Calculations on an O atom (bonded to 1 In, 1 Ga and 1 Zn at 1.82 to 2.11 Å) in non-crystalline InGaZnO4 formed by cooling at 270 kelvin per picosecond (defect-free, quenched sample 5) with LAK on r2SCAN geometries (remark: such values missed their lab check; a learned potential made the glass) yield a ¹⁷O C_Q of 4.50 MHz.
Calculations on Ru at the Σ17 (530)/[001] STGB of body-centered cubic Mo (one solute atom per 0.87 nm²) with DFT (PBEsol) (remark: only its sign in r2SCAN was checked against measurements) yield a Rice-Wang strengthening energy per solute atom (positive = strengthening, negative = embrittling), solute left at its as-cleaved site of 0.17 eV.